First-principles data

PET-MAD-S 1.6 (machine-learned potential) gives Ti₃WIrCu₅ in Amm2, orthorhombic (at 2 GPa) a volume of 13.5 Å³/atom. LDA gives HfZrO₄ in Pban, orthorhombic a calculated band gap of 4.17 eV. MACE-MPA-0 (machine-learned potential) predicts that Sr₂LaRuO₆ in R-3, rhombohedral (remark: not the ground state) has a shear modulus (Hill average) of 35.24 GPa, a Young's modulus (Hill average) of 95.92 GPa, an elastic constant C11 of 197.9 GPa, an elastic constant C12 of 97.98 GPa, an elastic constant C13 of 73.98 GPa and an elastic constant C33 of 160.0 GPa. PBE+D3(BJ) predicts that Si₂GeO₆ in C222, orthorhombic (-0.8% biaxial strain in the (001) plane) has a calculated smallest direct gap of 4.728 eV.